- EtCOOH adsorbed on bare Si(100), with buckled dimers (p(2×2)), coverage 0.85 per nm², intact: rev-vdW-DF2//r2SCAN+rVV10 (remark: the same calculation in r2SCAN+rVV10 missed its lab check) binding energy to the surface (negative if bound) -1.47 eV
- the reaction RuCp2* → Ru(Cp)* + (Cp)* on Ru(0001) precovered with 3.8 NH per nm², 1.59 nm² cell: harmonic transition-state theory on optB88-vdW//rev-vdW-DF2 (remark: the same calculation in rev-vdW-DF2 missed its lab check on clean surfaces' barriers; the saddle is mainly another motion than the bond's breaking; may be too fast, as any rise to the separated fragments isn't counted) 200 °C forward rate constant, log10(k/s⁻¹) -2.8, 300 °C forward rate constant, log10(k/s⁻¹) -0.1, 400 °C forward rate constant, log10(k/s⁻¹) 1.9, log10 of the reactive sticking probability at 300 °C, assuming no blocking by the layer -9.2
- β-Si3N4(0001) with 6.0 NH2 and 6.0 NH per nm², Mo atom (in F5Mo; bonded to 5 F, and to N of the surface) of the adsorbed product of the step N-H* + MoF6 → N-MoF5* + HF, coverage 0.67 per nm²: r2SCAN on r2SCAN+rVV10 geometries (remark: the product may have lower forms) ground-state q_Bader(Mo) 2.95 e
- adsorbed SO2 on alpha-cristobalite SiO2(101), 4.9 single SiOH/nm², undissociated, 0.61 molecules/nm²: ωB97M-V//r2SCAN+rVV10 (remark: the same calculation in r2SCAN+rVV10 missed its lab check) binding energy to the surface (negative if bound) -0.51 eV
- an O vacancy in amorphous InGaZnO4 of low density (4.75 g/cm³), 168-atom sample no. 1: HSE06 (relaxed in HSE06) + transition-state theory with r2SCAN prefactors (remark: a learned potential made the glass; not checked against measurements) Arrhenius activation energy of the defect diffusivity (q = +2, 100–400 °C) 1.58 eV, log10 of the pre-exponential factor of the diffusion coefficient in cm²/s, q = +2, from 100 to 400 °C -1.3
- bare RuAl(110), surface Al atom (bonded to 6 Ru and 2 Al, and to O of the adsorbate; level with the adsorbate-free surface's top heavy atom) beside reacted MoO2Cl2 (split into Cl2MoO (on Al and Ru) and O (on Al and Ru)), coverage 1.00 per nm²: RPBE ΔSCF on r2SCAN+rVV10 geometries (remark: its lab check passed, but had no case like this; its calibration, in a metal, may not carry over; other products may be lower) Al 2p3/2 core-electron binding energy (CEBE) from EF on a scale anchored to one measured line 72.14 eV
- AlP in F-43m, coherent twin boundary on (111), a rotation twin, repeated every 35 Å: r2SCAN (remark: not checked against measurements; a shift away from the gap comes only from the repetition) calculated BGN -0.043 eV, valence band maximum relative to that of the perfect crystal 0.010 eV, CBM shift relative to the perfect crystal 0.054 eV
- Σ19 (331)[1-10] symmetric tilt grain boundary in rock-salt HfN: LAK + Landauer transport (remark: the same calculation in r2SCAN missed its lab check on pure metals' clean boundaries) specific resistance 1.25 fΩ m², mean electron reflectivity 59.0 %, conductance per area from the Landauer formula 0.4723 ×10¹⁵ S/m²
- reactant complex of the gas-phase abstraction MoHCp(CO)3 + OH → MoCp(CO)3 + H2O, spin-1/2 state: ωB97X-D3(BJ) S_rel (298 K, 1 bar, separated reactants as zero) -119.5 J/(mol K), length of the additional Mo-O bond between the two reactants 2.24 Å, MBO(Mo–O) for the additional bond between reactants 1 and 2 0.66, Hirshfeld group charge Q of the atoms originating from the first reactant 0.32 e, integrated spin density on the atoms of reactant 1 0.82
- the gas-phase dissociative ionization e⁻ + 2-C4F8 → CF3CFCF + CF3⁺ + 2 e⁻, parent molecule: (E)-octafluoro-2-butene: B2GP-PLYP-D3(BJ)//ωB97X-D3(BJ) (remark: this method's mean absolute error is over its lab check's limit) thermochemical threshold at 0 K 13.41 eV
- dissociative electron ionisation of isolated CoCl2(NH3) (products: CoCl2, NH3⁺, 2 e⁻): PBE0-D3(BJ)//ωB97X-D3(BJ) (remark: not checked against measurements) thermochemical threshold at 0 K 11.13 eV
- bare Cu(111) slab, reaction HfCl4 → HfCl3* + Cl* at a full inhibitor layer of hexafluoroacetylacetone (enol) (bound by Hhfac → C5HO2F6* + ½ H2; 2.7 per nm²), 1.48 nm² supercell, gas pressure 10 Pa: transition-state theory on optB88-vdW//r2SCAN+rVV10 (remark: not checked against measurements; from a constrained structure, not a true saddle; the inhibitors move aside, over an unknown barrier; the top may be a constrained point on the way into the layer; with estimated vibrations) log10 of the rate constant from the adsorbed state in s⁻¹ at 250 °C 3.8
- silicon–hydrogen bond scission in Si(OH)F2-H on reaction with OH⁻ under aqueous conditions, 3 added explicit waters, c(etchant) = 1 mol/L, along the associative path: DLPNO-CCSD(T)/CBS//B3LYP-D4 plus ωB97M-V/SMD solvation (remark: this method missed its lab check; the change with temperature is unreliable) decadic logarithm of the Eyring–Polanyi rate per bond in s⁻¹ at 80 °C with etchant at 1 mol dm⁻³ 1.0
- a free-standing (001) film of 6 cation layers cut from θ (C2/m) Al2O3, indexed on a 11.8 × 2.9 × 5.6 Å cell, 2×1 cell, with 1 NH3 taken up on each face per 34 Å² cell: r2SCAN+rVV10 (remark: not checked against measurements) avg. M–NH2 bond length (surface NH2, bound to 2 cations) 1.97 Å, average Bader charge of surface NH2 bonded to 2 cations -0.80 e, average surface M–O_2c bond length 1.80 Å, ⟨q_Bader⟩ of surface O_2c -1.59 e, average surface M–O_3c bond length 1.84 Å, ⟨q_Bader⟩ of surface O_3c -1.66 e
- Ti-doped layered hexagonal Al0.75Sc0.25N with charge-compensating cation vacancies (Ti on 18.8%, vacancies on 6.25% of cation sites), layers held flat, zero external stress, random alloy modelled by one Al24Sc12Ti9N48 SQS: r2SCAN (remark: not checked against measurements) relative energy with respect to the wurtzite phase 25.3 meV per formula unit
- stack of amorphous HfO2 between W(110) electrodes with 6.2 extra O atoms/nm², interface number 1: LAK (remark: one small model of the interface; the same calculation in HSE06 failed its lab check on electron barriers) hole barrier height from the Fermi level to the oxide VBM 3.47 eV
- amorphous HfO2 with 6.7 OH per nm², reaction [C4H9S]* + HfCp2Me2 → Me* + [C4H9S]Hf(C5H5)2Me (HfCp2Me2 = bis(cyclopentadienyl)dimethylhafnium) at a full inhibitor layer of butanethiol (bound by BuSH + OH* → C4H9S* + H2O; 3.3 per nm²), 1.19 nm² cell, gas at 10 Pa: transition-state theory on ωB97M-V//r2SCAN+rVV10 (remark: not checked against measurements; an unconfirmed saddle; one patch of a glass that a learned potential made; the separated products may be too high; with estimated vibrations) base-10 logarithm of the per-site net rate in s⁻¹ at 150 °C, assuming no competing reactions -8.1, base-10 logarithm of the per-site net rate in s⁻¹ at 250 °C, assuming no competing reactions -7.1, base-10 logarithm of the per-site net rate in s⁻¹ at 350 °C, assuming no competing reactions -6.4
- bimolecular oxidative-addition reaction between Pt(CH3)2(g) and N2H4(g) producing Pt(CH3)2(NH2)2(g): r2SCAN-D4//ωB97X-D3(BJ) (remark: the same calculation in ωB97M-V missed its lab check on transition metals' reaction enthalpies) enthalpy change of the reaction at 298 K -143.8 kJ/mol
- a regular In-O bond near the interface of amorphous Al2O3 on bixbyite In2O3(001), 0.6 Å into the bixbyite In2O3 from interface 2, total charge 0, reaction: In-O + H2O → In-OH + H-O: HSE06 + transition-state theory with a kT/h prefactor (remark: one path at one site in one model; the reactants have a lower arrangement; not checked against measurements) common logarithm of the forward rate coefficient in s⁻¹, with zero-point correction, at 125 °C 6.0, common logarithm of the forward rate coefficient in s⁻¹, with zero-point correction, at 400 °C 9.1
- gas-phase reaction Zn(OiPr)2 + NH3 → Zn(NH2)(OiPr) + iPrOH: ωB97M-V//PBE0-D3(BJ) (remark: not checked against measurements; the saddle lies below the separated products; the reactants first form a complex; the barrier from the reactants' complex may be much higher) enthalpy of activation at 298 K (one step, relative to separated reactants) -3.6 kJ/mol, Gibbs free energy of activation at 298 K and 1 bar (one step, relative to separated reactants) 43 kJ/mol, Gibbs free energy of activation at 500 K and 1 bar (one step, relative to separated reactants) 76 kJ/mol, Gibbs free energy of activation at 700 K and 1 bar (one step, relative to separated reactants) 107 kJ/mol
- aqueous half-reaction [CuF2(H2O)4] + e⁻ ⇌ [CuF2(H2O)2]⁻ + 2 H2O: PBE0-D3(BJ)/SMD//B3LYP-D4 with 12 explicit outer waters (remark: the method's mean absolute error on like measurements is 0.19 V; a structure keeps a stray imaginary mode) standard reduction potential vs. SHE 0.20 V
- suspended 4-cation-layer-thick TiO2 membrane cut parallel to the (101) plane of anatase (I41/amd), cell: 2×1, cell area: 39 Å², NH3 uptake: 1 per face per cell: r2SCAN+rVV10 (remark: not checked against measurements; sensitive to the arrangement of H) average bond length of 1-fold cation-coordinated NH3 at the termination with the lower vacuum level 2.28 Å, average Bader charge q(NH3) at sites with 1 nearest-neighbour cation on the face of lower vacuum level 0.09 e, mean d(M–O_2c) on the lower-E_vac face 1.85 Å, average QTAIM atomic charge of O coordinated to 2 cations at the surface with the lower vacuum level -1.09 e, mean d(M–O_3c) on the lower-E_vac face 1.97 Å, average QTAIM atomic charge of O coordinated to 3 cations at the surface with the lower vacuum level -1.20 e
- H_O (one H on an O site) in amorphous In-Ga-Zn oxide with In:Ga:Zn = 5:1:3, Fermi level at the conduction-band minimum, relative to ½O2 and ½H2: DD-PBE0 (remark: a learned potential made the glass; not checked against measurements; some of its traps are shallow in r2SCAN, and may ionise in a larger cell) formation energy spread (1σ) over sites at charge -1 0.36 eV
- isolated In⁰–Sb⁰ atom pair, pair energy minus the sum of the isolated-atom energies, lowest state found: scalar-relativistic ωB97M-V (remark: not checked against measurements) potential energy of interaction with the atoms 0.8 Å apart 710.2 eV, potential energy of interaction with the atoms 0.9 Å apart 454.6 eV, potential energy of interaction with the atoms 1 Å apart 289.2 eV, potential energy of interaction with the atoms 1.1 Å apart 183.4 eV, potential energy of interaction with the atoms 1.2 Å apart 117.1 eV, potential energy of interaction with the atoms 1.3 Å apart 75.42 eV
- the reaction H2* + Cl* → HCl* + H* on Mo(110) precovered with 8.9 Cl per nm², 1.12 nm² cell: rev-vdW-DF2 (remark: this method missed its lab check on clean surfaces' barriers; the barrier may be too high, as the path starts above the reactants' lowest state; the layer rearranges into a higher form than its reference, and a lower one may exist) ETS − EIS, with the reactants adsorbed separately as the initial state 0.96 eV
- Ga–P bond cleavage in Ga(OH)2(H2O)-PH2 (a cluster model of GaP) by OH⁻ in aqueous solution, 3 more waters included explicitly, 1 mol dm⁻³ etchant, proceeds by hydrolysis: ωB97M-V/SMD//B3LYP-D4 (remark: this method missed its lab check; includes the metal's uptake of water; the metal may hold too few waters) relative electronic energy of the pre-reactive complex (separated reactants set to zero) -131.6 kJ/mol, electronic energy of the first transition state relative to the separated reactants (Ga-O forms and Ga-P breaks) -35.1 kJ/mol, electronic energy of the intermediate relative to the separated reactants (with the bond broken and no new group other than water on the metal) -46.8 kJ/mol, ΔE(TS2, H transfer) relative to separated reactants -40.6 kJ/mol, E_elec(PC) rel. to isolated reactants -123.3 kJ/mol
- ionizing collision of an electron with a free SnI molecule yielding Sn + I⁺ + 2e: r2SCAN-D4//ωB97X-D3(BJ) (remark: not checked against measurements; an atom's spin-orbit lowering may be too small) thermochemical threshold at 0 K 13.24 eV
- aqueous cleavage of the Si-Si bond of SiH3-SiH3 (a cluster model of silicon) by water (helped by HF), 3 additional explicit water molecules, 1 M etchant, direct pathway without adduct formation: ωB97M-V/C-PCM//B3LYP-D4 (remark: this method missed its lab check) Gibbs free energy of the reactant complex relative to the separated reactants at 25 °C 33.5 kJ/mol, Gibbs energy of activation Δ‡G at 25 °C referenced to the separated reactants (Si–O bond making, Si–Si bond breaking, 5 hydrogen transfers) 147.5 kJ/mol, ΔG of the product complex vs. separated reactants (25 °C) -47.5 kJ/mol
- 4H-SiC in P63mc, H_i: HSE06 (remark: a lower state may be missing; the host's gap may be too narrow) ε(+1/−1) − Ev 1.77 eV, Ec − ε(+1/−1) 1.37 eV
- vacuum-separated ZrO2 (010) slab containing 6 cation planes and constructed from the non-centrosymmetric orthorhombic structure (space group Pca2_1), polar c axis, coverage of 3 H2O per 27 Å² on each face: r2SCAN on r2SCAN+rVV10 geometries (remark: the same calculation in r2SCAN+rVV10 missed its lab check) surface energy per unit area (mean of both faces, relative to the crystal and free H2O at 0 K) -0.51 J/m2, ΔE per adsorbed H2O with respect to the clean film (negative when adsorption is favored) -1.323 eV
- Ta-doped β-Ga2O3 (C2/m, 2.5% of Ga sites substituted, 9.5×10²⁰ cm⁻³), r2SCAN cell dimensions of the dopant-free crystal, periodic neutral dopants on 6-coordinate sites with O ligands, spin-orbit effects excluded: LAK on r2SCAN geometries (remark: not checked against measurements) calculated band gap Eg of the undoped host 3.245 eV
- In-Ga-Zn oxide (amorphous, 3:1:2 metal atomic ratio), Zn atom (bonded to 4 O at 1.95 to 2.08 Å), quenched sample no. 7, free of defects: r2SCAN with semicore states (remark: such values missed their lab check; a learned potential made the glass; the sign means little, as η is near 1) ⁶⁷Zn quadrupole coupling C_Q (eQV_zz/h) -12.7 MHz